SnF4 bulk (space group I4/mmm), etch reaction SnF4(s) + 2 HCOOH(g) → SnF2(HCOO)2(g) + 2 HF(g)
functional: rev-vdW-DF2//r2SCAN+rVV10
remark: only r2SCAN+rVV10 has a lab check's verdict
overall reaction energy per removed atom: 1.01 eV

GaN, B–P defect pair (B_Ga–P_N), charge 0, Cs symmetry, local vibrational mode: the highest of 7
functional: r2SCAN
kinetic energy distribution (KED) fraction for the B atom in the defect: 0.68
fractional contribution to the mode's kinetic energy from the larger contributor of 2 nitrogen atoms 1.64 Å from the defect's boron: 0.08
mode kinetic energy fraction on N at 1.64 Å from the defect B atom (lower value of 2 such neighbors): 0.08
modal KE fraction (N neighbour, 1.65 Å from defect B): 0.06
fraction of the mode's kinetic energy on a P atom 1.96 Å from the defect's B atom: 0.03
angle of the mode eigenvector to the crystallographic c axis at the defect's boron atom: 72 degrees

OH-covered monoclinic HfO2(-111) (2.3 terminal OH nm⁻², 2.3 bridging OH nm⁻²), band of the Hf-O stretch of OH bonded to two Hf (mixed with the Hf-F stretch of F bonded to Hf and W; the higher in wavenumber of 2 such; one mode per cell) at the reacting site after the step O-H* + WF6 → O-WF5* + HF, 1.3 nm² cell
functional: rev-vdW-DF2
remark: such values missed their lab check in r2SCAN+rVV10; other bonds also changed, which the equation doesn't show; the product may have lower forms; less sure, as it couples to atoms that were held
ω_harm: 496 cm⁻¹

bare Ir(111) surface, band of the symmetric C-H stretch of CH2 bonded to C and Ir (one mode per cell) at the reacting site after the step Pt(MeCp)Me3 → C9H15Pt* + H* (Pt(MeCp)Me3 dissociates at a C-H bond of the ring's methyl), 1.0 nm² cell
functional: rev-vdW-DF2
remark: such values missed their lab check in r2SCAN+rVV10; the product may have lower forms
ω_harm: 2976 cm⁻¹

ZrHfO4 (space group #7), Pt incorporated on the Hf sublattice (Pt_Hf), polar orthorhombic phase, Hf and Zr in alternate (001) planes, charge +1, spin 1/2, about C1 symmetry, nucleus: Pt with 6 O at 1.92 to 2.06 Å, part of the defect, 1.92 Å from the atom with the most spin
functional: DD-PBE0 on HSE06 geometries
∫(ρ↑ − ρ↓) dV over the atom's Voronoi cell: 0.295 electrons

the aqueous cleavage of the Si-N bond of Si(CH3)2(NH2)-NHSiH3 (a cluster model of SiCN) by F⁻ with NH4⁺, 3 further explicit waters, etchant at 1 mol/L, its parts already together, associative path
functional: ωB97M-V/C-PCM//B3LYP-D4
remark: this method missed its lab check; in ωB97M-V/SMD it lies below a neighboring minimum, so is no barrier from that side
G_rel(TS2) at 25 °C (Si–N bond rupture, isolated reactants = 0): 38.7 kJ/mol

NH3-mediated hydrolytic B-O cleavage of B(OH)F-OSi(OH)3 (a cluster representing borosilicate glass) in water, 3 further explicit waters, etchant at 1 mol/L, associative path
functional: PBE0-D3(BJ)/SMD//B3LYP-D4
remark: this method missed its lab check
G_rel of the reactant complex (RC) at 25 °C, with the infinitely separated reactants set to zero: 9.2 kJ/mol
Gibbs free energy of the first transition state (B-O bond formation) relative to the separated reactants at 25 °C: 19.6 kJ/mol
G(first intermediate, adduct) − G(separated reactants) at 25 °C: -2.0 kJ/mol
relative Gibbs energy of the adduct INT2 (25 °C, separated reactants as zero): -34.9 kJ/mol
TS3 free energy vs. free reactants (B-O bond rupture, 25 °C): 21.4 kJ/mol
relative free energy of the product complex (PC) at 25 °C, with the sum of the isolated reactants set to zero: -10.4 kJ/mol

excess Ag atom in non-crystalline La2Si2O7, mean over cells' lowest sites
functional: r2SCAN+rVV10 on r2SCAN geometries
remark: not checked against measurements; a learned potential made the glass
(2+/+) CTL above the VBM: 0.48 eV
(+/-) CTL above the VBM: 3.38 eV

amorphous Al2O3 on amorphous InGaZnO4, O atom (bonded to 3 Ga at 1.88 to 1.98 Å; 2.3 Å from the defect's centre; 4.1 Å into the amorphous InGaZnO4 from the interface) at N on O's site with added H (charge +5; spin moment 1 μB; 3.7 Å into the amorphous InGaZnO4 from the interface) in a stack
functional: r2SCAN ΔSCF on HSE06 geometries
remark: atoms' shifts narrowly missed their lab check; one small model of the interface; the mean of any spin-split line; includes a wider rearrangement of the stack; an unsure alignment; atoms move off their sites
O 1s core-level shift relative to the same atom in the defect-free structure: 1.20 eV

WS2, tungsten recoil atom, 2H polytype, bonded to 6 S, 150-atom cell at 0 K, at r2SCAN+rVV10's lattice, kicked about 3° off the line of one of its bonds, away from that neighbour, 42° from pointing at a bonded neighbour, 47° from the c axis, on a line that passes 1.3 Å from the S atom 3.8 Å ahead
functional: r2SCAN molecular dynamics
remark: not checked against measurements
Ed (any lasting lattice damage): 19.7 eV
minimum recoil energy to create a vacancy–interstitial pair of either the recoiling atom or another atom: 19.7 eV

Si, S–Se defect pair (S_Si–Se_Si), charge 0, C3v symmetry, atom: the defect's S, with 3 Si as neighbours
functional: r2SCAN
on-site force constant along the stiffest axis (all other atoms fixed): 9.00 eV/Å²
on-site force constant along the intermediate principal axis (all other atoms fixed): 8.91 eV/Å²
on-site force constant along the softest direction (all other atoms fixed): 4.29 eV/Å²

bilayer of MoSSe (S-Mo-Se from the bottom) on MoSSe (Se-Mo-S from the bottom) with its upper layer shifted 5/12 of the cell's long diagonal from AbA AbA stacking, under a vertical pressure of 8 GPa, sites lettered from the bottom, anions in capitals, AbA BcB is at 1/3
functional: r2SCAN+rVV10
remark: not checked against measurements
enthalpy relative to AbA BcB stacking: 31.79 meV per unit cell
perpendicular distance between facing atomic planes of neighbouring layers: 2.608 Å
potential step (top vacuum minus bottom vacuum): -104.0 mV

reaction MoO2(acac)2* + H* → MoO2(acac)* + Hacac* on Mo(111), Hacac: acetylacetone (enol), acac: acetylacetonate
functional: optB88-vdW//rev-vdW-DF2
remark: this method puts whole depositions too far uphill
reaction energy at infinite separation of the adsorbed species: -0.06 eV

Ta4N3 (space group #139), Pd interstitial defect (Pd_i), vacancy-ordered rock-salt structure
functional: optB86b-vdW on r2SCAN geometries
remark: not checked against measurements
solution energy of Pd relative to bulk Pd: 4.45 eV

H-passivated Si0.5Ge0.5(100)-2×1 (one H on every dimer atom) after an uptake of 3.3 HF/nm², recoil ejection of F from the surface, kick along the outward normal to the F atom, which has 1 F-Si bond to the surface and is outermost, 1.22 nm² cell at 0 K
functional: r2SCAN
remark: Bader's method divides the host's own bonds unreliably
avg. Bader charge (bonded Si neighbors, pre-kick): 2.45 e

amorphous Si44O66 cell representing SiOₓ at x = 1.5, reaction Si-Si + HCl → Si-Cl + H-Si of one molecule with one Si-Si bond, mean over 3 typical bonds
functional: r2SCAN on r2SCAN+rVV10 geometries
remark: the same calculation in r2SCAN+rVV10 missed its lab check on reaction energies; the glass is a bond-switching model; many such bonds gave no path
reaction energy relative to the gas-phase molecule and the pristine glass (negative = exothermic): 0.16 eV

HfB2 (space group #191), Li interstitial migration
functional: r2SCAN
Bader atomic charge of lithium in the transition-state configuration: 0.74 e
magnetic moment of Li at the transition state: 0 μ_B
transition-state relaxation volume: 9.4 Å³
closest Li-Hf contact in the saddle-point configuration: 1.90 Å
closest Li-B contact in the saddle-point configuration: 2.00 Å

amorphous indium-zinc oxide (1:3 In:Zn), O atom (bonded to 1 In and 2 Zn; 3.81 Å from the defect) at two interstitial H from a split H2 (charge 0; as one H on metal and a hydroxyl; the metals nearest to either H are Zn at 1.6 Å, Zn at 2.3 Å, Zn at 2.4 Å, Zn at 2.4 Å and Zn at 2.6 Å)
functional: HSE06 on r2SCAN geometries
remark: such values missed their lab check; a learned potential made the glass
¹⁷O quadrupole coupling constant (C_Q): 2.57 MHz

amorphous indium-zinc oxide (1:5 In:Zn), O atom (neighbours Zn at 2.02 Å (which has 3 O), Zn at 2.05 Å (4 O), Zn at 2.08 Å (4 O), Zn at 2.11 Å (4 O), Zn at 2.17 Å (4 O); 2.75 Å from the defect) at an O vacancy (charge 0; the missing O was bonded to 4 Zn; nearest metals Zn at 1.7 Å, Zn at 1.8 Å, Zn at 1.9 Å, Zn at 2.1 Å and Zn at 3.2 Å)
functional: LAK ΔSCF on r2SCAN geometries
remark: not checked against measurements; a learned potential made the glass; it may ionize in a larger cell
ΔBE(O 1s) relative to the O mean in the defect-free film: 0.12 eV

β-Si3N4, Al–Si defect pair (Al_Si–Si_N), charge +1, spin 1/2, on the N site with 3 Si at a mean 1.73 Å, about C1 symmetry, nucleus: Si with 4 N at 1.71 to 1.76 Å, 4.13 Å from the atom with the most spin
functional: HSE06
remark: this charge is never the stable one
∫(ρ↑ − ρ↓) dV over the atom's Voronoi cell: 0.008 electrons
atomic s spin population ρs (PAW sphere): 0.002 electrons
p contribution to the site's PAW-sphere spin magnetisation: 0.003 electrons
Nd↑ − Nd↓ in the atom's PAW sphere: 0.003 electrons

Ru substituted at Sc sites of the Al3Sc(111)/graphene bilayer coincidence interface, one solute atom per 0.87 nm², matched at 3:16 surface cells, rotated by 30°, graphene strained by 1.8% and 1.8%
functional: rev-vdW-DF2
remark: the same calculation in r2SCAN missed its lab check; an idealized interface, with no sites tried inside the graphene
Rice-Wang ΔW_sep per solute, solute retained on the cleaved Al3Sc surface (< 0 embrittling): -0.03 eV

reduced-density amorphous InGaZnO4 (ρ = 4.75 g cm⁻³), O atom (bonded to 3 In and 1 Ga; to 3 In without the defect; 3.36 Å from the defect) at interstitial H (charge -1; as a hydroxyl; nearest metals Zn at 2.6 Å, Zn at 2.7 Å, In at 3.0 Å, Ga at 3.5 Å and In at 3.8 Å)
functional: HSE06 on r2SCAN geometries
remark: such values missed their lab check; a learned potential made the glass; the structure isn't a minimum in HSE06; metals trap two of the electrons, and in HSE06 such forms are almost never as stable as charge +1; includes a lasting rearrangement of the glass
¹⁷O quadrupole coupling constant (C_Q): 5.08 MHz

MgO, Li–Li defect pair (Li_Mg–Li_Mg), charge -1, spin 1/2, about C2v symmetry, nucleus: O with 6 Mg at 2.10 to 2.17 Å, 2.78 Å from the atom with the most spin
functional: HSE06
remark: HSE06, which gave the structure, may spread the hole too far
isotropic part of the ¹⁷O hyperfine tensor: -12.7 MHz
anisotropic part b of the ¹⁷O hyperfine interaction (A∥ = a_iso + 2b): -18.0 MHz
e²qQ/h for ¹⁷O: -2.25 MHz
ηQ: 0.21
∫(ρ↑ − ρ↓) dV over the atom's Voronoi cell: 0.105 electrons
atomic s spin population ρs (PAW sphere): 0.002 electrons

amorphous phase of In-Ga-Zn-O with 2:1:2 cation stoichiometry, In atom (bonded to 5 O at 2.07 to 2.24 Å), defect-free, quenched sample 6
functional: r2SCAN
remark: such values missed their lab check, which had only other elements; a learned potential made the glass
C_Q(¹¹⁵In): 254 MHz
asymmetry parameter η of the electric field gradient tensor: 0.55

ScAl3 (space group #221), random substitution of aluminum by phosphorus, 2.9 per 100 lattice sites, or 4% of the Al sites
functional: LDA on PBEsol geometries
density of states at the Fermi level: 0.35 states/(eV atom)

amorphous indium-zinc oxide (1:1 In:Zn), O atom (bonded to 2 In and 2 Zn; 3.18 Å from the defect) at interstitial H (charge -1; as H on metal; nearest metals Zn at 1.6 Å, Zn at 1.7 Å, In at 3.3 Å, Zn at 3.5 Å and In at 3.6 Å)
functional: r2SCAN
remark: not checked against measurements; a learned potential made the glass; usually not the lowest form at this charge; without the cell's charged background, about 0.2 eV higher per unit of positive charge; with the core hole its sign may differ
initial-state O 1s core-level shift (CLS) from the mean O binding energy in the defect-free film: -0.11 eV
initial-state O 1s core-level binding energy shift relative to the same atom in the defect-free structure: -0.17 eV

a-In2O3, reaction In-O + HBr → In-Br + H-O of one molecule with one In-O bond, at one 2.07 Å bond picked for a low transition state and for a low product, with the attacked In bonded to 5 O, and the leaving O to 3 In at angles of 93° and 115° to the bond
functional: PBE0-D3(BJ) on r2SCAN+rVV10 geometries
remark: the same calculation in r2SCAN+rVV10 missed its lab check on reaction energies; a learned potential made the glass; other bonds change too; the search is unsure in glasses with a metal; the molecule splits at another bond first; the attacked bond doesn't fully break
reaction energy relative to the gas-phase molecule and the pristine glass (negative = exothermic): -0.68 eV

4H-SiC, Mg–P defect pair (Mg_Si–P_C), 4H polytype, charge 0, Cs but nearly C3v symmetry, local vibrational mode: the 2nd highest of 4, in a phonon gap
functional: PBEsol at r2SCAN's lattice
remark: its lab check passed, but had no case like this
harmonic vibrational wavenumber: 694 cm⁻¹

bare cubic TaN(100), recoil ejection of N from the surface, kick 50° from the outward normal at a random open azimuth to the N atom, which has 5 N-Ta bonds to the surface and is outermost, 0.77 nm² cell at 0 K
functional: r2SCAN+rVV10 on r2SCAN geometries
remark: not checked against measurements; r2SCAN probably overstates the slab's magnetism
ΔE for removal of neutral N to infinity (all atoms frozen): 7.56 eV

a-MgSiO3, reaction Mg-O + H2 → Mg-H + H-O of one molecule with one Mg-O bond, at one 1.91 Å bond picked for a low transition state, with the attacked Mg bonded to 5 O, and the leaving O to 1 Si and 2 Mg at angles of 88° and 170° to the bond, with the molecule beside it, before it reacts
functional: r2SCAN+rVV10
remark: a learned potential made the glass; other bonds change too
distance between the attacked Mg and the leaving O: 1.97 Å
separation between the Mg under attack and the incoming molecule's attacking H: 3.54 Å
r(attacking H···transferred H): 0.75 Å
d(O_leaving–H_transferred): 3.02 Å

Re_6 cluster on the bare TiSi2(001) surface of the C54 phase, lowest form found, unreacted with the surface
functional: RPBE
remark: the same calculation in r2SCAN+rVV10 missed its lab check; rests on an intact structure that is metastable against reacting with the surface; the thin slab distorts; the surface is metastable, as it has a lower form
cluster binding energy per atom vs. separated adatoms on the surface (positive = bound): 0.78 eV
detachment energy of one atom to an isolated adatom: 0.64 eV
formation energy per atom relative to the bulk metal: 1.27 eV
Eb = (E_slab + n E_atom − E_cluster/slab)/n: 5.77 eV
fragmentation energy into adsorbed clusters of 4 and 2 atoms: 0.63 eV
fragmentation energy into adsorbed clusters of 3 and 3 atoms: 2.04 eV

clean hexagonal La2O3(0001) slab, ordered monolayer of the thiol C6H6S (R-SH → RS* + H*, R = phenyl, H* on a surface anion), 2.99 molecules per nm², 2 per cell
functional: rev-vdW-DF2
remark: this kind of calculation missed its lab check; such tilts were far too large; includes a rearrangement of the surface
mean chain tilt from the substrate normal: 52.5 degrees